Pr7Hg3 (space group #186) | r2SCAN (remark: 4f moments left out) | total magnetic moment per atom 0.00 Bohr magnetons per atom